Calculated properties

We ran r2SCAN+rVV10//rev-vdW-DF2 on SiH₄* decomposition to SiH₃* and H* on the (111) face of rhodium carrying 1.3 acetylacetonate groups per square nanometer (1.57 nm² cell, acac: acetylacetonate) (remark: the same calculation in rev-vdW-DF2 missed its lab check on clean surfaces' barriers; a bond is so stretched that an adsorbate may be little more than its pieces; an adsorbed state may be short-lived; the path may rise further; only an estimate, as no saddle converged; the slab's lower magnetic state isn't used; further bonds break past the saddle) and found that its reverse barrier referenced to the products adsorbed separately is 2.99 eV.